When one triplet O2 molecule in amorphous CaMgSi2O6 (at one cell's bottleneck, in a ring of 2 Ca, 1 Mg, 3 Si and 6 O atoms, centred 1.74 Å from the nearest atom of the undisturbed glass, closest contact O to O 2.30 Å) is calculated with rev-vdW-DF2 on r2SCAN+rVV10 geometries (remark: not checked against measurements; a learned potential made the glass; bonds of the glass change; the search can miss sites where the gas takes an electron or reacts; a lower path may be missing), the permeation barrier (highest point on the lowest-barrier path through the glass, relative to the free gas) is 2.76 eV and the diffusion activation energy ED (maximum along the most favourable pathway through the glass, measured from the most stable site) is 2.31 eV.
When the reaction Si-N + HBr → Si-Br + H-N of one molecule with one Si-N bond in silicon-rich hydrogenated amorphous silicon nitride (SiN:H) with 13% H (modelled as Si52N56H16) (at one 1.78 Å bond picked for a low transition state, with the attacked Si bonded to 3 N and 1 Si, and the leaving N to 3 Si at angles of 103° and 113° to the bond) is calculated with rev-vdW-DF2 on r2SCAN+rVV10 geometries (remark: barely checked against measurements; the glass is a bond-switching model; probably about 0.2 eV too low, to judge by coupled cluster on molecules; the attacked bond doesn't fully break), the E(TS) − E(free molecule) − E(empty glass) is -0.28 eV.